First-principles data

Au2GeP2 (Cmcm), on the lattice of Au2PbP2
functional: DFT (r2SCAN)
computed E_gap: 0.00 eV

HfTiO4 (Pc)
functional: HSEsol
computed E_gap: 4.72 eV
experiment: HfTiO4 (orthorhombic, Pbcn): optical gap = 3.42 eV (film, annealed, indirect allowed transition, XPS Hf:Ti 0.38:0.62, optical absorption)

Ti₃Co₃Ge₂Si (P6̄2m)
functional: DFT (r2SCAN)
computed E_gap: 0.00 eV

Zr₂CO (R3̄m), at 7.5 GPa
functional: LAK
computed E_gap: 0.00 eV

InGaAl2Sb4 (P-4m2)
functional: GW (G0W0 from PBE)
computed E_gap: 0.84 eV

NaAlH₄ (sodium tetrahydroaluminate) (I4₁/a)
functional: DFT-PBE
computed E_gap: 4.64 eV

Cd₂SSe (P4̄m2), on the lattice of Hg2SSe
functional: DFT-PBE
computed E_gap: 0.74 eV

Hf₃Ti₅N₈ (P4mm)
functional: DFT (LDA)
computed E_gap: 0.00 eV